{"compound": "monoclinic HfO2", "space_group": "P21/c", "system": "Fe on Hf's site, charge +2, spin 3, about C1 symmetry, nucleus: O with 1 Fe at 1.85 Å and 2 Hf at 2.10 Å, 1.85 Å from the atom with the most spin", "method": "HSE06", "remark": "a lower, rearranged state exists", "p-projected spin magnetization within the atom's PAW sphere [electrons]": -0.018}
{"compound": "α-quartz SiO₂", "space_group": "P3₂21, trigonal", "system": "V_O-As_Si associate, charge 0, spin 1/2, about C1 symmetry, nucleus: O with 1 Si at 1.60 Å and 1 As at 1.78 Å, 4.56 Å from the atom with the most spin", "method": "HSE06", "p-projected spin magnetization within the atom's PAW sphere [electrons]": 0.057}
{"compound": "ZnO", "system": "P_O center, charge 0, spin 1/2, about C1 symmetry, nucleus: O with 4 Zn at 1.96 to 1.98 Å, 3.3 Å from the atom with the most spin", "method": "HSE06", "p-projected spin magnetization within the atom's PAW sphere [electrons]": 0.024}
{"compound": "bixbyite In2O3", "space_group": "Ia-3", "system": "interstitial N, charge 0, spin 1/2, about C1 symmetry, nucleus: O with 4 In at 2.14 to 2.25 Å, 2.78 Å from the atom with the most spin", "method": "HSE06", "p-projected spin magnetization within the atom's PAW sphere [electrons]": 0.015}